Calculated properties

AlGa5Sb6 (space group Pmm2); r²SCAN; density 5.289 g/cm3; nearest-neighbor distance averaged over all atoms 2.656 Å; lattice parameter a 4.347 Å; b 13.04 Å; lattice parameter c 6.126 Å; ⟨dNN⟩ (Sb site, 4-fold coordination) 2.659 Å
FeO3Y (space group R-3c); GGA-PBEsol; DOS near EF (about ±0.2 eV) 0.691 states/eV per atom; spin polarization near EF -61.66 %; largest atomic spin magnetic moment 2.147 μ_B
HfNbRuZn (space group I4/mmm); HSE (remark: without LO-TO splitting); highest phonon wavenumber at q = 0 (without LO–TO splitting) 221 cm⁻¹
AgPd2Sn (space group P4/mmm); MACE-MPA-0 (machine-learned potential); bulk modulus K 103 GPa
ordered AuIn0.5Ga0.5Se2 (space group I-4); HISS+SOC; computed smallest direct gap 0.431 eV; mh* (harmonic average over directions) 0.123 m_0
CoIrSi4 (space group R-3m); PET-OMat-S (machine-learned potential); lowest Γ-point phonon frequency excluding acoustic modes (imaginary reported as negative) 102.2 cm⁻¹
As2GaIn2P (space group Imm2); evGW0@r2SCAN; computed smallest direct gap 0.886 eV
HfSnSe2Te2 (space group C2/m), -1% biaxial strain in the (100) plane; mBEEF; DOS near EF (about ±0.2 eV) 0.421 states/eV per atom
AuInSn2 (space group I-4m2), using the AuAg2In cell parameters; r²SCAN; lowest Γ-point phonon frequency excluding acoustic modes (imaginary reported as negative) 80.66 cm⁻¹
Al3As4In3Sb2 (space group P3m1), pressure: 3 GPa; HSE (remark: without LO-TO splitting); highest phonon wavenumber at q = 0 (without LO–TO splitting) 390 cm⁻¹
MoIr3 (space group Pm-3m); GGA-PBEsol; bulk modulus K 371 GPa
Mg4SSe4Sn (space group R3m); PET-MAD-S 1.6 (machine-learned potential); VRH shear modulus G 41.75 GPa; aggregate Young's modulus Y (VRH) 102.8 GPa; c11 116.2 GPa; c12 36.16 GPa; c13 37.15 GPa; c33 121.5 GPa